First-principles data

m-hafnium oxide, nickel interstitial (Ni_i), in its lowest form at each charge by DFT-HSE06 (remark: the supercell may bias an open shell's anisotropy; not checked against measurements) => slope of the formation energy with tensile biaxial strain in the (001) plane (charge +1, Fermi level at the valence band top) -124 meV/%, slope of the formation energy with tensile strain under uniaxial stress along [100] (charge +1, Fermi level at the valence band top) -56 meV/%
OsAl (Pm-3m), osmium-site potassium (K_Os), rich limits set by the pure elements or spontaneous vacancies, ignoring other compounds by DFT-r2SCAN (remark: not checked against measurements) => solution energy (Os-rich, K from bulk K) 5.50 eV, solution energy (Al-rich, K from bulk K) 4.62 eV
Hf_Si near the o-Hf0.5Zr0.5O2(100)/a-SiO2 interface, 2.1 Å into the amorphous SiO2 from interface 2, at a site bonded to 4 O by DFT-HSE06 (remark: one site in one model; this method missed its lab check) => isotropic O-17 hyperfine coupling of the atom with the most spin (charge state +1) -44.0 MHz
beta-Ga2O3 (C2/m), Fe on Ga's site next to Ge on Ga's site, charge 0, spin 2, on the Ga site with 4 O at a mean 1.84 Å and the Ga site with 6 O at a mean 2.00 Å, about C1 symmetry by r2SCAN on HSE06 geometries => net spin on all the Fe atoms 3.67 electrons, net spin on all the Ga atoms 0.01 electrons, net spin on all the Ge atoms 0.00 electrons, net spin on all the O atoms 0.32 electrons
bare Cu(111) slab, C atom (bonded to 2 C and Si) of intact adsorbed SiPh(OMe)3, coverage 0.67 per nm² by PBEsol ΔSCF on r2SCAN+rVV10 geometries (remark: not checked against measurements) => core-level C 1s binding-energy shift (relative to C bonded to 2 C and Si in gaseous SiPh(OMe)3, after adding the adsorbate-free surface's work function) -0.59 eV
4H-silicon carbide, chlorine-phosphorus pair (Cl_C–P_Si), 4H polytype, charge 0, Cs symmetry, local vibrational mode: the highest of 3, mostly of atoms other than the defect's P, in a phonon gap by HSE06 at r2SCAN's lattice (remark: its lab check passed, but had no case like this) => harmonic wavenumber 682 cm-1
diamond cubic Si (Fd-3m), Bi on Si's site next to interstitial Si, net spin 1 μB at charge +2 and 0 μB at charge +1, in a metastable form at charge +1 by HISS (remark: one charge is never the lowest (negative U); it has rearranged away from the named sites; the pair isn't bound at some charges; from an extrapolated curve; such barriers missed their lab check, and real ones can be far lower) => classical capture barrier from the configuration-coordinate curves (hole capture at charge +1) 0.06 eV
*Zr(C2H5)I3 + *H → *ZrI3 + *C2H6 on ZrAl3(110) (D0₂₃, Al-terminated) by harmonic transition-state theory on optB88-vdW//rev-vdW-DF2 (remark: the same calculation in rev-vdW-DF2 missed its lab check on barriers) => log10 of the forward rate constant in s⁻¹ (200 °C, per site at unit coverages) 5.3, log10 of the forward rate constant in s⁻¹ (300 °C, per site at unit coverages) 6.8, log10 of the forward rate constant in s⁻¹ (400 °C, per site at unit coverages) 7.8, log10 of the backward rate constant in s⁻¹ (300 °C, per site at unit coverages) 5.3
OH-terminated anatase TiO2(001) (4.7 terminal OH nm⁻²), O atom (in CHO2; bonded to C, and to Ti of the surface; one of 2 alike) of the adsorbed product of the step OH* + HCOOH → O2CH* + H2O, coverage 0.78 per nm² by HSE06 ΔSCF on r2SCAN+rVV10 geometries (remark: not checked against measurements; the real surface's full reconstruction is left out; the product may have lower forms) => core-level O 1s binding-energy shift (relative to O bonded to C in gaseous HCOOH) -0.71 eV
Al substituting for Si at the (111) twin boundary in MnP-type NiSi, 0.88 solute atoms per nm² by DFT-PBEsol (remark: not checked against measurements; the solute's site lies off the boundary plane) => segregation energy from the same sort of site in bulk NiSi (negative if bound) (most stable site) 0.06 eV
amorphous In-Ga-Zn oxide (In:Ga:Zn = 3:1:1), Zn atom (bonded to 4 O; 2.85 Å from the defect) at an O vacancy with one H 2.7 Å away (charge -1; as H on metal; the missing O was bonded to 4 In; the metals nearest to the vacant site are In at 1.9 Å, In at 2.3 Å, In at 2.6 Å, In at 2.7 Å and In at 2.8 Å) by DFT-r2SCAN (remark: such values missed their lab check; a learned potential made the glass; it may ionize in a larger cell; metals trap two of the electrons, and in HSE06 such forms are almost never as stable as charge +1) => quadrupole coupling C_Q of ⁶⁷Zn -24.0 MHz, field-gradient asymmetry η 0.60
α-cristobalite SiO2(101) with 4.9 single silanols per nm², band of the antisymmetric C-H stretch of CH3 bonded to two Al (the higher in wavenumber of 2 such; one mode per cell) at the reacting site after the step O-SiMe3* + Al2Me6 → O-Al2Me5* + SiMe4 (earlier: SiMe3(NMe2) binds at O-H and loses NMe2 as HNMe2), 1.6 nm² cell by DFT-PBEsol (remark: the product may have lower forms) => mean length of the stretching bonds 1.103 Å
bixbyite indium oxide, indium-site iridium (Ir_In), on the In site with 6 O neighbours at a mean 2.18 Å, net spin 1 μB at charge +1 and 0 μB at charge 0 by DFT-HSE06 (remark: the carrier changes its orbital on the way; the host also self-traps holes; such barriers missed their lab check, and real ones can be far lower) => Marcus capture barrier (hole capture at charge 0) 0.73 eV
decomposition of CHC* to C2* + H* on Ru/Si-terminated RuSi(110) in the CsCl structure type, preloaded with 14.4 Si/nm², 0.97 nm² cell by optB88-vdW//rev-vdW-DF2 (remark: the same calculation in rev-vdW-DF2 missed its lab check on clean surfaces' barriers; the barrier may be too high, as the path starts above the reactants' lowest state; the surface itself rearranges) => energy of the transition state less that on the clean surface, both relative to the gas 0.22 eV
HfZrO4 (Pc), N on O's site next to Y on Hf's site, polar orthorhombic phase, Hf and Zr in alternate (001) planes, charge +3, spin 1/2, on the O site with 2 Hf and 1 Zr at a mean 2.11 Å, about C1 symmetry, nucleus: Y with 7 O at 2.09 to 2.77 Å and 1 N at 2.34 Å, part of the defect, 2.34 Å from the atom with the most spin by DD-PBE0 on HSE06 geometries (remark: the isotropic part lacks core polarization) => isotropic ⁸⁹Y hyperfine coupling a -3.62 MHz, axial ⁸⁹Y hyperfine coupling b (A∥ = a + 2b) -3.19 MHz
W_Hf near the a-HfO2/monolayer WS2 interface, 2.2 Å into the amorphous HfO2 from interface 1, at a site bonded to 7 O by TASK (remark: one site in one model; the defect moves or rebonds away from this site; not converged with the cell's size; its depth differs with its charge; the same calculation in HSE06 missed its lab check) => effective correlation energy U (charge +1) -0.07 eV, effective correlation energy U (charge 0) -0.05 eV